Simulation summary

DFT-HSE06 gives the (010) face of Pd$_{13}$Ni$_2$ [P$\bar{1}$, No. 2] (thickness t = 12.6 Å) a net magnetization of 0.50 μB/atom.